Computed values

Q: What does LDA give for KSrTlCl$_{6}$ in P312 (remark: doubtful)?
A: The hole effective mass (harmonic mean over directions) is 6.101 mₑ.

Task: estimate the AFQMC result for InBiTe$_{2}$ in R3m.
Answer: atomisation energy per atom 2.744 eV atom⁻¹